First-principles data

Formula  Space group  System  Method  Ground-state partial charge on magnesium from Bader analysis [e]
cubic scandia  Ia-3  vacancy-Mg pair (VO–MgSc), charge +1, on the Sc site with 6 O at 2.08 to 2.16 Å, atom: Mg with 5 O at 2.00 to 2.11 Å, part of the defect  r2SCAN  1.68
rhombohedral perovskite LAO  -  H-Mg pair (H_i–Mg_Al), charge 0, atom: Mg with 1 H at 1.88 Å and 6 O at 1.91 to 2.10 Å, part of the defect  r2SCAN  1.65